First-principles data

Formula  Symmetry  System  Theory  Remark  Result  measured
LaZnIn2  C2/m  -  WC  -  average DOS within approximately ±0.4 eV of the Fermi level 0.552 states/eV per atom  -
In3Sn2GeSb3  R3  -  DFT (r2SCAN)  -  average DOS within approximately ±0.4 eV of the Fermi level 0.357 states/eV per atom; highest zone-center phonon frequency of the computed cell 146.4 1/cm; E_mix (ref. InSnSb and InGeSb, both P3m1) 8.075 meV/atom  -
WNb2Al9  Fmmm  -  WC  -  average DOS within approximately ±0.4 eV of the Fermi level 0.345 states/eV per atom  -
MnNi4  I4/m  -  PBEsol+SOC  -  average DOS within approximately ±0.4 eV of the Fermi level 1.381 states/eV per atom; maximum local spin moment 3.116 Bohr magnetons; maximum absolute m_orb over all atomic sites 0.038 Bohr magnetons  Ni0.8Mn0.2 (alloy): ordered moment 0.98 μB (for Mn, 96 K, in 20 kOe field, neutron diffuse scattering)
ordered FeSi0.25Ge0.75  Im-3m  -  DFT-PBEsol  doubtful  average DOS within approximately ±0.4 eV of the Fermi level 0.604 states/eV per atom  -
Mn6MoW2  Fmmm  -  DFT-PBEsol  doubtful: it relaxed to a cell whose proportions differ from the given one's by over 8%  average DOS within approximately ±0.4 eV of the Fermi level 1.466 states/eV per atom; degree of spin polarisation around E_F 56.90 %; highest zone-center phonon frequency of the computed cell 239.3 1/cm; maximum local spin moment 1.308 Bohr magnetons; E_mix (ref. Mn2Mo and Mn2W, both I4/mmm) 1.182 meV/atom  -
IrPtAl2  Cmme  -  DFT-PBEsol  -  average DOS within approximately ±0.4 eV of the Fermi level 0.419 states/eV per atom; Voigt–Reuss–Hill shear modulus 84.43 GPa; polycrystalline Young's modulus (Hill) 223.7 GPa; highest zone-center phonon frequency of the computed cell 419.9 1/cm; Voigt-Reuss-Hill Poisson ratio ν_VRH 0.325; polycrystalline P-wave velocity 5.013 km s⁻¹  -
ordered Hf0.2Ti0.8S0.6Se1.4  P3m1  -  DFT (LDA)  -  average DOS within approximately ±0.4 eV of the Fermi level 0.386 states/eV per atom  -
La4Pd3O8  I4/mmm  -  hybrid DFT (HSE06)  -  average DOS within approximately ±0.4 eV of the Fermi level 0.133 states/eV per atom  -
Nb3WMo6  Amm2  -  r2SCAN+SOC  -  average DOS within approximately ±0.4 eV of the Fermi level 0.457 states/eV per atom  -
PdAuIn2  P-3m1  -  DFT (r2SCAN)  -  average DOS within approximately ±0.4 eV of the Fermi level 0.393 states/eV per atom  -
Ta5Mo  Cmmm  -  N12  -  average DOS within approximately ±0.4 eV of the Fermi level 1.151 states/eV per atom  -
Ta2HfAl9  Fmmm  -  MS2  -  average DOS within approximately ±0.4 eV of the Fermi level 0.239 states/eV per atom  -
titanium(II) selenide  Pm-3m  -  DFT-PBEsol  -  average DOS within approximately ±0.4 eV of the Fermi level 0.732 states/eV per atom  -
TiMo3S6Te2  P3m1  -  rVV10  -  average DOS within approximately ±0.4 eV of the Fermi level 0.269 states/eV per atom; Voigt–Reuss–Hill shear modulus 27.87 GPa; polycrystalline Young's modulus (Hill) 70.86 GPa; single-crystal elastic constant C11 163.1 GPa; single-crystal elastic constant C12 45.67 GPa; single-crystal elastic constant C13 14.68 GPa  -
NiSbAs  P2_1/c  on the lattice of IrSbAs  DFT-PBEsol  -  average DOS within approximately ±0.4 eV of the Fermi level 0.528 states/eV per atom  -
Sn8PbGe  P4/m  -  DFT (r2SCAN)  doubtful  average DOS within approximately ±0.4 eV of the Fermi level 0.419 states/eV per atom  -
Nb6Mo4CoRu  I4/mmm  -  DFT (r2SCAN)  -  average DOS within approximately ±0.4 eV of the Fermi level 0.673 states/eV per atom; degree of spin polarisation around E_F 10.07 %; highest zone-center phonon frequency of the computed cell 256.5 1/cm; maximum local spin moment 1.663 Bohr magnetons; E_mix (ref. Nb3Mo2Co and Nb3Mo2Ru, both P4/mmm) -21.88 meV/atom  -
ordered CdCuAs0.75P0.25  I4mm  -  DFT (LDA)  -  average DOS within approximately ±0.4 eV of the Fermi level 0.275 states/eV per atom  -
ordered Zr0.5Ti0.5Zn5  C2/m  -  DFT (r2SCAN)  -  average DOS within approximately ±0.4 eV of the Fermi level 0.396 states/eV per atom; highest zone-center phonon frequency of the computed cell 253.8 1/cm; E_mix (ref. ZrZn5 and TiZn5, both Cmmm) 6.717 meV/atom  -
BaPbMo2O6  Fm-3m  -  DFT (LDA)  -  average DOS within approximately ±0.4 eV of the Fermi level 0.370 states/eV per atom; Voigt–Reuss–Hill shear modulus 84.06 GPa; polycrystalline Young's modulus (Hill) 223.6 GPa; highest zone-center phonon frequency of the computed cell 693.9 1/cm; Voigt-Reuss-Hill Poisson ratio ν_VRH 0.330; polycrystalline P-wave velocity 6.260 km s⁻¹  -
ordered GeTe1.5Se0.5  Cm  -  rVV10  -  average DOS within approximately ±0.4 eV of the Fermi level 0.460 states/eV per atom; highest zone-center phonon frequency of the computed cell 248.3 1/cm  -
HfZrNbN3  P6_3mc  -  DFT-PBEsol  -  average DOS within approximately ±0.4 eV of the Fermi level 0.245 states/eV per atom; Voigt–Reuss–Hill shear modulus 168.6 GPa; polycrystalline Young's modulus (Hill) 424.0 GPa; single-crystal elastic constant C11 539.7 GPa; single-crystal elastic constant C12 159.3 GPa; single-crystal elastic constant C13 165.1 GPa  -
CrS2  Pa-3  -  r2SCAN+SOC  -  average DOS within approximately ±0.4 eV of the Fermi level 0.166 states/eV per atom; maximum local spin moment 2.812 Bohr magnetons; maximum absolute m_orb over all atomic sites 0.014 Bohr magnetons  -